First-principles data

Within r2SCAN, W at the Σ13 (431)[-111] symmetric tilt grain boundary in bcc Mo (substituting on the most open Mo site, one solute atom per 1.01 nm²) (remark: this method missed its lab check) is found to have a segregation energy from a substitutional site in bulk Mo (negative if bound) of 0.10 eV.